Calculations on tetragonal Zr4Ag3(100) (I4/mmm) (5.0 Å thick) with DFT-HSE06 (remark: doubtful: it includes the strain energy of another functional's geometry) yield a surface formation energy of 1.7 J/m².

With DFT-PBEsol, we obtain for Zn2Pt19Ag15 (Cm) (far pair) a D(E) averaged from about 0.4 eV below to about 0.4 eV above EF of 0.707 states/eV per atom.